Calculated properties

HoAgTe2 (P-421m) by r2SCAN+rVV10 and r2SCAN => highest longitudinal piezoelectric constant e 0.31 C/m², maximum longitudinal piezoelectric strain coefficient 4.2 pC/N, largest piezoelectric shear constant d 14.5 pC/N, magnitude of the hydrostatic piezoelectric strain constant 0.0 pC/N, maximum longitudinal piezoelectric voltage coefficient g$_{33}$* 26.5 mV m/N, largest squared electromechanical coupling coefficient for thickness vibration 0.7 %
Tl$_3$VO$_4$ (Imm2) by DFT-r2SCAN => highest longitudinal piezoelectric constant e 0.41 C/m², maximum longitudinal piezoelectric strain coefficient 18.1 pC/N, magnitude of the hydrostatic piezoelectric strain constant 10.0 pC/N, maximum longitudinal piezoelectric voltage coefficient g$_{33}$* 143 mV m/N, largest squared electromechanical coupling coefficient for thickness vibration 4.4 %, maximum squared thickness-shear coupling factor 5.6 %
CaMg2AsP (P3m1) by DFT-r2SCAN => highest longitudinal piezoelectric constant e 0.07 C/m², maximum longitudinal piezoelectric strain coefficient 0.8 pC/N, largest piezoelectric shear constant d 1.5 pC/N, magnitude of the hydrostatic piezoelectric strain constant 0.4 pC/N, maximum longitudinal piezoelectric voltage coefficient g$_{33}$* 6.6 mV m/N, largest squared electromechanical coupling coefficient for thickness vibration 0.0 %
ZrFeIrAl (F$\bar{4}$3m) by DFT-r2SCAN => highest longitudinal piezoelectric constant e 0.54 C/m², maximum longitudinal piezoelectric strain coefficient 2.2 pC/N, largest piezoelectric shear constant d 3.9 pC/N, magnitude of the hydrostatic piezoelectric strain constant 0.0 pC/N, maximum longitudinal piezoelectric voltage coefficient g$_{33}$* 5.7 mV m/N, largest squared electromechanical coupling coefficient for thickness vibration 0.2 %
AgIn$_4$AlSe$_8$ (P$\bar{4}$2m) by r2SCAN+rVV10 and r2SCAN => highest longitudinal piezoelectric constant e 0.29 C/m², maximum longitudinal piezoelectric strain coefficient 6.8 pC/N, largest piezoelectric shear constant d 11.9 pC/N, magnitude of the hydrostatic piezoelectric strain constant 0.0 pC/N, maximum longitudinal piezoelectric voltage coefficient g$_{33}$* 70.4 mV m/N, largest squared electromechanical coupling coefficient for thickness vibration 1.5 %
NiGeO2 (P1) by r2SCAN+U and HSE06 => highest longitudinal piezoelectric constant e 3.01 C/m², maximum longitudinal piezoelectric strain coefficient 41.9 pC/N, largest piezoelectric shear constant d 127 pC/N, magnitude of the hydrostatic piezoelectric strain constant 90.7 pC/N, maximum longitudinal piezoelectric voltage coefficient g$_{33}$* 244 mV m/N, largest squared electromechanical coupling coefficient for thickness vibration 20.4 %
BaYGe$_4$N$_7$ (P6$_3$mc) by DFT-r2SCAN => highest longitudinal piezoelectric constant e 0.35 C/m², maximum longitudinal piezoelectric strain coefficient 1.7 pC/N, largest piezoelectric shear constant d 2.2 pC/N, magnitude of the hydrostatic piezoelectric strain constant 0.2 pC/N, maximum longitudinal piezoelectric voltage coefficient g$_{33}$* 13.2 mV m/N, largest squared electromechanical coupling coefficient for thickness vibration 0.3 %
HgCdTe$_2$ (P$\bar{4}$m2) by r2SCAN+rVV10 and r2SCAN => highest longitudinal piezoelectric constant e 0.10 C/m², maximum longitudinal piezoelectric strain coefficient 2.5 pC/N, largest piezoelectric shear constant d 4.3 pC/N, magnitude of the hydrostatic piezoelectric strain constant 0.0 pC/N, maximum longitudinal piezoelectric voltage coefficient g$_{33}$* 16.6 mV m/N, largest squared electromechanical coupling coefficient for thickness vibration 0.1 %
La3Si6N11 (P4bm) by DFT-r2SCAN => highest longitudinal piezoelectric constant e 1.69 C/m², maximum longitudinal piezoelectric strain coefficient 6.4 pC/N, largest piezoelectric shear constant d 5.9 pC/N, magnitude of the hydrostatic piezoelectric strain constant 5.6 pC/N, maximum longitudinal piezoelectric voltage coefficient g$_{33}$* 52.2 mV m/N, largest squared electromechanical coupling coefficient for thickness vibration 8.5 %
4H-ZnSe by DFT-r2SCAN => highest longitudinal piezoelectric constant e 0.03 C/m², maximum longitudinal piezoelectric strain coefficient 0.4 pC/N, largest piezoelectric shear constant d 0.9 pC/N, magnitude of the hydrostatic piezoelectric strain constant 0.3 pC/N, maximum longitudinal piezoelectric voltage coefficient g$_{33}$* 4.8 mV m/N, largest squared electromechanical coupling coefficient for thickness vibration 0.0 %
BaLa$_4$Si$_3$O$_{13}$ (P6$_3$) by DFT-r2SCAN => highest longitudinal piezoelectric constant e 0.21 C/m², maximum longitudinal piezoelectric strain coefficient 2.1 pC/N, magnitude of the hydrostatic piezoelectric strain constant 0.1 pC/N, maximum longitudinal piezoelectric voltage coefficient g$_{33}$* 11.9 mV m/N, largest squared electromechanical coupling coefficient for thickness vibration 0.1 %, maximum squared thickness-shear coupling factor 0.7 %
Zn$_5$Te$_4$S (Imm2) by r2SCAN+rVV10 and r2SCAN => highest longitudinal piezoelectric constant e 0.08 C/m², maximum longitudinal piezoelectric strain coefficient 0.9 pC/N, largest piezoelectric shear constant d 1.4 pC/N, magnitude of the hydrostatic piezoelectric strain constant 0.5 pC/N, maximum longitudinal piezoelectric voltage coefficient g$_{33}$* 10.3 mV m/N, largest squared electromechanical coupling coefficient for thickness vibration 0.1 %
K3SbO3 (P213) by DFT-r2SCAN => highest longitudinal piezoelectric constant e 0.08 C/m², maximum longitudinal piezoelectric strain coefficient 3.3 pC/N, largest piezoelectric shear constant d 5.7 pC/N, magnitude of the hydrostatic piezoelectric strain constant 0.0 pC/N, maximum longitudinal piezoelectric voltage coefficient g$_{33}$* 52.7 mV m/N, largest squared electromechanical coupling coefficient for thickness vibration 0.3 %
Ca$_2$ZnBiSb (Cmc2$_1$) by r2SCAN+rVV10 and r2SCAN => highest longitudinal piezoelectric constant e 1.28 C/m², maximum longitudinal piezoelectric strain coefficient 34.5 pC/N, largest piezoelectric shear constant d 38.8 pC/N, magnitude of the hydrostatic piezoelectric strain constant 14.1 pC/N, maximum longitudinal piezoelectric voltage coefficient g$_{33}$* 120 mV m/N, largest squared electromechanical coupling coefficient for thickness vibration 12.3 %
Zr$_2$TiSnO$_8$ (P2) by DFT-r2SCAN => highest longitudinal piezoelectric constant e 1.63 C/m², maximum longitudinal piezoelectric strain coefficient 8.4 pC/N, largest piezoelectric shear constant d 18.3 pC/N, magnitude of the hydrostatic piezoelectric strain constant 3.1 pC/N, maximum longitudinal piezoelectric voltage coefficient g$_{33}$* 39.2 mV m/N, largest squared electromechanical coupling coefficient for thickness vibration 4.1 %
Ag$_2$MgTiS$_4$ (I$\bar{4}$) by DFT-r2SCAN => highest longitudinal piezoelectric constant e 0.30 C/m², maximum longitudinal piezoelectric strain coefficient 9.6 pC/N, largest piezoelectric shear constant d 18.7 pC/N, magnitude of the hydrostatic piezoelectric strain constant 0.0 pC/N, maximum longitudinal piezoelectric voltage coefficient g$_{33}$* 107 mV m/N, largest squared electromechanical coupling coefficient for thickness vibration 1.3 %
MgGa$_2$O$_4$ (P4$_1$22) by DFT-r2SCAN => highest longitudinal piezoelectric constant e 0.00 C/m², maximum longitudinal piezoelectric strain coefficient 0.0 pC/N, largest piezoelectric shear constant d 0.1 pC/N, magnitude of the hydrostatic piezoelectric strain constant 0.0 pC/N, maximum longitudinal piezoelectric voltage coefficient g$_{33}$* 0.0 mV m/N, largest squared electromechanical coupling coefficient for thickness vibration 0.0 %
Ag$_2$CuPO$_4$ (P1) by DFT-r2SCAN => highest longitudinal piezoelectric constant e 1.05 C/m², maximum longitudinal piezoelectric strain coefficient 17.0 pC/N, largest piezoelectric shear constant d 24.5 pC/N, magnitude of the hydrostatic piezoelectric strain constant 8.4 pC/N, maximum longitudinal piezoelectric voltage coefficient g$_{33}$* 165 mV m/N, largest squared electromechanical coupling coefficient for thickness vibration 11.5 %
Cu$_2$ZnGeTe$_2$S$_2$ (C2) by DFT-r2SCAN => highest longitudinal piezoelectric constant e 0.13 C/m², maximum longitudinal piezoelectric strain coefficient 1.6 pC/N, largest piezoelectric shear constant d 3.6 pC/N, magnitude of the hydrostatic piezoelectric strain constant 0.5 pC/N, maximum longitudinal piezoelectric voltage coefficient g$_{33}$* 12.9 mV m/N, largest squared electromechanical coupling coefficient for thickness vibration 0.1 %
NaSb3F10 (P63) by DFT-r2SCAN => highest longitudinal piezoelectric constant e 0.65 C/m², maximum longitudinal piezoelectric strain coefficient 27.9 pC/N, largest piezoelectric shear constant d 28.1 pC/N, magnitude of the hydrostatic piezoelectric strain constant 24.2 pC/N, maximum longitudinal piezoelectric voltage coefficient g$_{33}$* 458 mV m/N, largest squared electromechanical coupling coefficient for thickness vibration 28.4 %
AgBiIn$_4$S$_8$ (R3m) by DFT-r2SCAN => highest longitudinal piezoelectric constant e 0.18 C/m², maximum longitudinal piezoelectric strain coefficient 2.9 pC/N, largest piezoelectric shear constant d 5.4 pC/N, magnitude of the hydrostatic piezoelectric strain constant 0.7 pC/N, maximum longitudinal piezoelectric voltage coefficient g$_{33}$* 21.7 mV m/N, largest squared electromechanical coupling coefficient for thickness vibration 0.2 %
Ag3TaS4 (P-43m) by r2SCAN+rVV10 and r2SCAN => highest longitudinal piezoelectric constant e 0.03 C/m², maximum longitudinal piezoelectric strain coefficient 2.6 pC/N, largest piezoelectric shear constant d 4.6 pC/N, magnitude of the hydrostatic piezoelectric strain constant 0.0 pC/N, maximum longitudinal piezoelectric voltage coefficient g$_{33}$* 60.5 mV m/N, largest squared electromechanical coupling coefficient for thickness vibration 0.1 %
Rb$_2$O$_2$H$_2$SeCl$_4$ (Cmc2$_1$) by DFT-r2SCAN => highest longitudinal piezoelectric constant e 0.19 C/m², magnitude of the hydrostatic piezoelectric strain constant 4.0 pC/N, maximum longitudinal piezoelectric voltage coefficient g$_{33}$* 150 mV m/N, largest squared electromechanical coupling coefficient for thickness vibration 1.8 %
MgCrP$_2$O$_7$ (C2) by r2SCAN+U and HSE06 => highest longitudinal piezoelectric constant e 0.82 C/m², maximum longitudinal piezoelectric strain coefficient 6.9 pC/N, largest piezoelectric shear constant d 18.7 pC/N, magnitude of the hydrostatic piezoelectric strain constant 0.6 pC/N, maximum longitudinal piezoelectric voltage coefficient g$_{33}$* 47.5 mV m/N, largest squared electromechanical coupling coefficient for thickness vibration 2.8 %